DFT results

With r2SCAN+rVV10, we obtain for LaPd₂Sb₂Sr in P6₃/mmc, hexagonal a states at the Fermi level of 0.28 per eV per atom. Calculations on Fe₃Hf₂Ta in P4/mmm, tetragonal with DFT (r2SCAN) yield a states at the Fermi level of 0.48 per eV per atom. With DFT (r2SCAN), we obtain for PdCr2S4 in Fd-3m a states at the Fermi level of 0.43 per eV per atom. With DFT (r2SCAN), we obtain for Mo₃Ta₃W₂ in Immm, orthorhombic a states at the Fermi level of 0.44 per eV per atom.